{"formula": "amorphous SiO₂ structure of typical density obtained via bond-switching moves", "case": "one triplet O2 molecule, diffusion bottleneck in a single cell, Si9O9 ring, centred 1.98 Å from the closest atom of the pristine glass, closest O···O contact 2.49 Å", "xc": "transition-state theory on r2SCAN+rVV10", "remark": "this method missed its lab check on average over such films; the glass is a bond-switching model; the search can miss sites where the gas takes an electron or reacts; uncertain by an order of magnitude or more; this model of silica is too open, and so too permeable", "base-10 logarithm of the gas permeability of that cell in mol/(m·s·Pa) at 25 °C in the dilute limit": -27.6, "base-10 logarithm of the gas permeability of that cell in mol/(m·s·Pa) at 200 °C in the dilute limit": -23.0, "base-10 logarithm of the gas permeability of that cell in mol/(m·s·Pa) at 400 °C in the dilute limit": -20.5, "base-10 logarithm of the gas permeability of that cell in mol/(m·s·Pa) at 900 °C in the dilute limit": -18.0}